{"compound": "amorphous Si3N4 with 4.3 NH2 and 4.3 NH per nm²", "system": "reaction N-H* + InMe3 → N-InMe2* + CH4 (first ligand exchange), lateral cell size 1.16 nm²", "method": "r²SCAN+rVV10", "remark": "its edge-sharing tetrahedra may be unusually reactive; one patch of a glass that a learned potential made", "zero-point energy correction to the reaction energy (separated reactants to separated products) [eV]": 0.01}
{"compound": "cleavage of SiHCl3* into SiHCl2* + Cl* on a CoSi2(111) slab terminated by Si and pre-covered by 6.3 CH2CHCH2 per nm²", "system": "lateral cell area: 1.12 nm²", "method": "harmonic transition-state theory on RPBE//rev-vdW-DF2", "remark": "the surface itself rearranges; the search may have missed a lower arrangement of the layer; the barrier may be too low, as DFT didn't follow the whole path; the reactant is unbound in this method, so this means little", "log10 kf(200 °C) in s⁻¹": -35.2, "log10 kf(300 °C) in s⁻¹": -26.9, "log10 kf(400 °C) in s⁻¹": -21.1}
{"compound": "ordered Hf0.5Zr0.5O2", "space_group": "Pc, no. 7", "system": "V_O-Si_Hf, at an O site coordinated by 2 Hf and 1 Zr (mean distance 2.11 Å), magnetic moment 0 μB in charge state 0 and 1 μB in charge state -1, metastable configuration in charge state -1", "method": "HISS", "remark": "it has rearranged away from the named sites; the host also self-traps holes; such values missed their lab check", "vertical PL energy, valence band hole captured by the defect at q = -1 [eV]": 4.80}
{"compound": "hafnon (HfSiO4)", "system": "interstitial Ti diffusion, path: the lowest for long-range travel along one line, charge +4", "method": "DFT-r2SCAN", "remark": "depends on the cell's size; a rival form or path lies close; not checked against measurements", "Em(ΔV/V0 = -1.5%, hydrostatic strain) [eV]": 1.129, "Em(ΔV/V0 = +1.5%, hydrostatic strain) [eV]": 1.113, "hopping barrier for (001) biaxial strain of -2% [eV]": 1.286, "hopping barrier for (001) biaxial strain of +2% [eV]": 0.980, "migration energy at -1% strain under uniaxial stress along [100], most favorable orientation [eV]": 1.128, "migration energy at +1% strain under uniaxial stress along [100], most favorable orientation [eV]": 1.064}
{"compound": "amorphous InGaZnO4 of low density (5.24 g/cm³)", "system": "In atom (bonded to 5 O; 3.12 Å from the defect) at interstitial H (charge +1; as a hydroxyl; nearest metals Ga at 2.4 Å, Ga at 2.6 Å, In at 2.8 Å, In at 3.1 Å and Zn at 3.3 Å)", "method": "LAK on r²SCAN geometries", "remark": "such values missed their lab check, which had only other elements; a learned potential made the glass; includes a lasting rearrangement of the glass", "¹¹⁵In NQCC (C_Q) [MHz]": 228}
{"compound": "amorphous In-Zn-O with In:Zn = 5:1", "system": "In atom (bonded to 6 O; to 5 O without the defect; 2.86 Å from the defect) at interstitial H (charge -1; as a hydroxyl; nearest metals In at 2.5 Å, In at 2.5 Å, In at 2.6 Å, In at 2.9 Å and In at 2.9 Å)", "method": "HSE06 on r²SCAN geometries", "remark": "such values missed their lab check, which had only other elements; a learned potential made the glass; the structure isn't a minimum in HSE06; it may ionize in a larger cell; metals trap two of the electrons, and in HSE06 such forms are almost never as stable as charge +1; includes a lasting rearrangement of the glass", "¹¹⁵In NQCC (C_Q) [MHz]": -179}
{"compound": "wurtzite GaN", "system": "V_Ga-Zn_Ga, charge -1, spin 3/2, about C1 symmetry, nucleus: Ga with 4 N at 1.90 to 1.96 Å, 1.9 Å from the atom with the most spin", "method": "DFT-HSE06", "remark": "the isotropic part lacks core polarization", "gallium-69 contact hyperfine constant [MHz]": -36.8, "b(⁶⁹Ga) (axial hf term, A∥ = a + 2b) [MHz]": 0.75}
{"compound": "oxidative addition [Rh(Me-amd)(CO)] + HF → [RhH(Me-amd)F(CO)] in the gas phase", "system": "Me-amd: N,N'-dimethylacetamidinate", "method": "transition-state theory with Eckart tunneling on ωB97M-V//ωB97X-D3(BJ)", "remark": "this method missed its lab check on rates; may be far slower at low pressure", "log₁₀[k∞(100 °C)/(cm³ molec⁻¹ s⁻¹)]": -15.2, "log₁₀[k∞(200 °C)/(cm³ molec⁻¹ s⁻¹)]": -14.8, "log₁₀[k∞(300 °C)/(cm³ molec⁻¹ s⁻¹)]": -14.5, "log₁₀[k∞(400 °C)/(cm³ molec⁻¹ s⁻¹)]": -14.3}
{"compound": "Ga2O3 (amorphous)", "system": "O atom (bonded to 3 Ga; 3.60 Å from the defect) at interstitial H (charge -1; as H on metal; nearest metals Ga at 1.6 Å, Ga at 2.0 Å, Ga at 2.7 Å, Ga at 2.9 Å and Ga at 2.9 Å)", "method": "DFT-r2SCAN", "remark": "such values missed their lab check; a learned potential made the glass; usually not the lowest form at this charge", "nuclear quadrupole coupling constant C_Q of ¹⁷O [MHz]": 5.18, "EFG asymmetry parameter η": 0.55}
{"compound": "SiO2(0001) (α-quartz, 9.7 geminal SiOH/nm²)", "system": "ordered monolayer of the aminosilane C11H19NSi (O-H* + R-SiMe2(NMe2) → O-SiMe2R* + HNMe2, R = benzyl)", "method": "BEEF-vdW on rev-vdW-DF2 geometries", "remark": "not checked against measurements; a small difference, which magnifies errors", "incremental reaction energy per added molecule (1.95 → 2.44 nm⁻², negative if exothermic) [eV]": -0.6, "incremental reaction energy per added molecule (2.44 → 3.25 nm⁻², negative if exothermic) [eV]": 1.8}
{"compound": "ZrPtGa", "space_group": "P-62m", "method": "DFT-r2SCAN", "remark": "not checked against measurements; the phonons aren't converged; the lattice has imaginary phonons at 295 K in one or more functionals", "(ρ₀λ)_a, constant mean free path [×10⁻¹⁶ Ω m²]": 416, "ρ₀λ product along c (constant mean free path approximation) [×10⁻¹⁶ Ω m²]": 9.68, "direction-averaged ρ₀λ product (constant mean free path approximation) [×10⁻¹⁶ Ω m²]": 27.8}
{"compound": "bare ruthenium (0001) substrate", "system": "band of the rock of CH3 bonded to N (mixed with the antisymmetric N-C stretch of CH3 bonded to N; the 2nd highest in wavenumber of 4 such; 10 modes per cell) at the reacting site after the step Hf(NMe2)4 → Hf(NMe2)3* + NMe2*, A_cell = 1.0 nm²", "method": "rev-vdW-DF2", "remark": "such values missed their lab check in r2SCAN+rVV10; the product may have lower forms", "mean harmonic wavenumber weighted by IR intensity [cm-1]": 1057}
{"compound": "fluorine-terminated rutile SnO2(110) at 9.3 F nm⁻²", "system": "ligand transfer F* + HCl → Cl* + HF, which hands Cl to a top Sn atom (originally bonded to 5 O and 1 F), A = 1.29 nm² per surface cell", "method": "RPBE//r²SCAN+rVV10", "remark": "not checked against measurements; sensitive to the slab's thickness", "energy of adsorption before the reaction step (negative if bound) [eV]": 0.03, "reaction energy from the separated reactants to the separated products [eV]": -0.08, "ΔE_rxn (separated reactants → adsorbed products, before desorption) [eV]": -0.05, "energy of the desorbed gaseous product relative to its adsorbed state [eV]": -0.03}
{"compound": "In2O3 (amorphous)", "system": "O atom (bonded to 4 In; 3.12 Å from the defect) at an O vacancy holding one H (charge +1; as H on metal; the missing O was bonded to 4 In; nearest metals In at 2.0 Å, In at 2.3 Å, In at 2.4 Å, In at 2.8 Å and In at 4.0 Å)", "method": "DFT-r2SCAN", "remark": "not checked against measurements; a learned potential made the glass; without the cell's charged background, about 0.2 eV higher per unit of positive charge; with the core hole its sign may differ", "O 1s binding energy shift without final-state effects, relative to the O average in the defect-free film [eV]": 0.24, "O 1s binding energy shift in the initial-state approximation, relative to the same atom without the defect [eV]": 0.05}
{"compound": "HfO2(-111) (monoclinic, hydroxylated, 2.3 terminal OH nm⁻² + 2.3 bridging OH nm⁻²)", "system": "S atom (in F3S; bonded to 3 F, and to O of the surface) of reacted SF4 (split into F3S (on O) and F (on Hf)), adsorbed at an areal density of 0.76/nm²", "method": "HSE06 ΔSCF on r²SCAN+rVV10 geometries", "remark": "not checked against measurements; other products may be lower; less sure, as electrons probably drifted into a level that the hole pulls down", "shift in S 2p3/2 core ionisation energy relative to sulfur attached to 4 F in SF4 gas [eV]": -3.03}
{"compound": "2H-MoTe2 (P63/mmc) with V on 12.5% of the Mo sites (1.6×10²¹ cm⁻³)", "system": "bulk layered crystal, periodic array of neutral dopants, at the undoped r2SCAN+rVV10 lattice, no spin-orbit coupling", "method": "r²SCAN on r²SCAN+rVV10 geometries", "remark": "not checked against measurements; one dopant per cell can't show mixed charge states", "number of mobile holes per impurity atom": 1}
{"compound": "aqueous cleavage of the Si-O bond of Si(OH)3-OPO(OH)2 (a cluster model of phosphosilicate glass) by OH⁻ with N(CH3)4⁺", "system": "3 extra explicit H2O, [preassociated etchant] = 1 M, associative mechanism", "method": "ωB97M-V/C-PCM//B3LYP-D4", "remark": "this method missed its lab check; the change with temperature is unreliable", "log10 of the Eyring rate constant per bond (s⁻¹) at 80 °C and 1 M preassociated etchant": 4.5}
{"compound": "substitutional palladium impurity on a host site 0.7 Å below the stepped (211) face of rhodium", "method": "RPBE on rescaled rev-vdW-DF2 geometries", "remark": "the same calculation in rev-vdW-DF2 missed its lab check on pure metals", "E_sub (Pd replacing Rh, solid Pd and Rh as references) [eV]": -0.09, "energy change on moving the impurity to this site from an equivalent site 4.5 Å below the surface [eV]": -0.40}
{"compound": "Mo3Al", "space_group": "Pm-3n", "system": "dissolved Cr, rich limits set by the pure elements or spontaneous vacancies, ignoring other compounds", "method": "DFT-r2SCAN", "remark": "this method missed its lab check; this route is in doubt", "equilibrium activation energy for diffusion by the Mo vacancy mechanism, relative to its most stable site (Mo-rich limit) [eV]": 6.51, "Al-rich equilibrium activation enthalpy of diffusion via V_Mo, with its most stable site as the zero of energy [eV]": 6.17}
{"compound": "bare iridium (111) substrate", "system": "band of the C-H stretch of CH bonded to two C and Ru (the higher in wavenumber of 2 such; 6 modes per cell) at the reacting site after the step Ru(EtCp)2 → C14H17Ru* + H* (Ru(EtCp)2 dissociates at a C-H bond of an ethyl's CH3), A_cell = 1.0 nm²", "method": "rev-vdW-DF2", "remark": "not checked against measurements; the product may have lower forms", "infrared intensity I⊥ (per cell, field perpendicular to the surface plane) [km/mol]": 6.3}
{"compound": "amorphous In-Zn-O with In:Zn = 1:2", "system": "O atom (bonded to 2 In and 2 Zn; 3.35 Å from the defect) at interstitial H (charge +1; as a hydroxyl; nearest metals Zn at 2.3 Å, Zn at 2.4 Å, Zn at 2.6 Å, Zn at 2.6 Å and Zn at 2.6 Å)", "method": "LAK on r²SCAN geometries", "remark": "such values missed their lab check; a learned potential made the glass", "nuclear quadrupole coupling constant C_Q of ¹⁷O [MHz]": 2.30}
{"compound": "amorphous Al2O3 on cubic bixbyite In2O3(001)", "system": "O atom (bonded to 3 Al at 1.73 to 1.94 Å; 2.1 Å from the defect's centre; 2.4 Å into the amorphous Al2O3 from the interface) at an O vacancy (charge +2; 1.9 Å into the amorphous Al2O3 from the interface) in a stack", "method": "PBEsol ΔSCF on HSE06 geometries", "remark": "atoms' shifts narrowly missed their lab check; one small model of the interface; includes a wider rearrangement of the stack; includes this model's interface dipole", "core-level O 1s binding-energy shift (relative to the mean line inside the bixbyite In2O3 without the defect) [eV]": 1.43, "initial-state part of the O 1s shift (relative to the mean line inside the bixbyite In2O3 without the defect) [eV]": 0.01, "final-state (screening) part of the O 1s shift (relative to the mean line inside the bixbyite In2O3 without the defect) [eV]": 1.42}
{"compound": "monoclinic ZrO2", "system": "Ti_Zr-La_Zr, charge 0, spin 1/2, about C1 symmetry, nucleus: La with 7 O at 2.24 to 2.50 Å, part of the defect, 4.49 Å from the atom with the most spin", "method": "DD-PBE0 on HSE06 geometries", "remark": "a lower, rearranged state exists", "site spin magnetisation (Voronoi-cell integration) [electrons]": 0.009}
{"compound": "hafnium-doped InAs (F-43m) with a dopant concentration of 5.6×10²⁰ atoms/cm³ (3.12% of the indium replaced)", "system": "neutral dopants in a periodic supercell, lattice constants fixed at the undoped r2SCAN+rVV10 values, without SOC", "method": "LAK on r²SCAN geometries", "remark": "not checked against measurements; dopant states pin the Fermi level, so the carrier count is an estimate", "rigid-band Fermi level above the CBM of the pristine host at the same electron density [eV]": 0.908, "DOS(EF) of the pristine host under equivalent rigid-band electron doping [per eV per cm³]": 4.7e+20}
{"compound": "hydroxylated hexagonal La2O3(0001) at a coverage of 10.0 OH per nm²", "system": "band of the bend of OH bonded to three La (mixed with the bend of OH bonded to two La; the 2nd highest in wavenumber of 4 such; one mode per cell) at the reacting site before the step O-H* + HfCl4 → O-HfCl3* + HCl, A_cell = 1.2 nm²", "method": "r²SCAN+rVV10", "remark": "one of several forms of this termination", "contrib. of named motion to band [%]": 57}
{"compound": "amorphous Si3N4 with one added Ti atom", "system": "defect charge +4, EF at mid-gap, mean over cells (lowest-energy site in each)", "method": "DD-PBE0 on r²SCAN geometries", "remark": "not checked against measurements; a learned potential made the glass; the guest binds to a flaw of the glass in some cells", "dissolution energy with respect to a free Ti atom [eV]": -1.73}
{"compound": "breaking of the Si–H bond in SiF3-H by aqueous NH2O⁻", "system": "microsolvated by 3 extra waters, 1 mol/L etchant, associative route", "method": "ωB97M-V/SMD//B3LYP-D4", "remark": "this method missed its lab check", "electronic part (gas phase) of the Gibbs activation barrier at 25 °C [kJ mol⁻¹]": 83.3, "implicit-solvent correction to the activation free energy at 25 °C [kJ mol⁻¹]": -27.5, "ΔZPE‡ at 25 °C [kJ mol⁻¹]": -11.6, "ΔH‡_thermal (25 °C, excl. ZPE) [kJ mol⁻¹]": -3.5, "ΔG‡ − ΔH‡ at 25 °C (entropic term, −TΔS‡) [kJ mol⁻¹]": 9.1}
{"compound": "Mo(NH3)Br* rearrangement to Mo(HBr)(NH2)* over Mo/N-terminated β-Mo2N(001)", "method": "RPBE//rev-vdW-DF2", "remark": "this method puts whole depositions too far uphill", "ΔE of reaction with adsorbates at infinite separation [eV]": 1.58}
{"compound": "H atom in an interstitial position near the boundary between orthorhombic Hf0.5Zr0.5O2(100) and amorphous Al2O3", "system": "distance to interface 1 = 0.1 Å, in a-Al2O3, CN(O) = 1 at q = +1, CN(Al) = 2 at q = -1", "method": "DFT-HSE06", "remark": "one site in one model; a metastable level; the H stays a proton, with its electrons on the stack's own atoms; this method missed its lab check; includes rebonding", "vertical 0 → +1 transition level above the valence band maximum of orthorhombic Hf0.5Zr0.5O2 [eV]": 3.83, "reorganization energy in the final charge state, q = 0 → +1 [eV]": 1.30, "mass-weighted displacement ΔQ between charge states +1 and 0 [amu^½ Å]": 4.0}
{"compound": "zincite (ZnO)", "system": "N_O, uncharged, spin moment 1 μB per defect, 1e20 defects per cm³", "method": "PBEsol (partly with r²SCAN force constants) + T-matrix and Boltzmann transport", "remark": "the same calculation in r2SCAN missed its lab check; leaves out scattering by the defect's spin or reorientation; the change in the bonds probably reaches beyond the atoms calculated; the longest shear waves are probably too slow; sensitive to a small gap between the defect's levels", "average rate of phonon scattering by defects at 0.5 THz [ns⁻¹]": 0.015, "average rate of phonon scattering by defects at 1 THz [ns⁻¹]": 0.26}
{"compound": "the aqueous cleavage of the Si-N bond of Si(NH2)3-N(CH3)SiH3 (a cluster model of SiCN) by H3PO4", "system": "3 further explicit waters, etchant at 1 mol/L, associative path", "method": "LC-ωPBE-D3(BJ)/SMD//B3LYP-D4", "remark": "this method missed its lab check; the change with temperature is unreliable; probably overstates the barrier, as another protonated group would leave first; ωB97M-V's Si-N barriers are far below those from measured etch rates", "common logarithm of the transition-state theory (TST) rate per bond per second in 1 molar etchant at 80 °C": 3.8, "common logarithm of the transition-state theory (TST) rate per bond per second in 1 molar etchant at 160 °C": 5.3}
{"compound": "hydrogen-terminated germanium (111) with one Ge-H bond per top-layer atom", "system": "etch step (*Ge)GeHCl2 + H2O(g) → *GeH + GeHCl2(OH)(g) (H2O breaking the last Ge-Ge back bond), 1.25 nm² slab model", "method": "r²SCAN+rVV10", "Ge–H distance of the newly created bond at the product geometry [Å]": 1.54}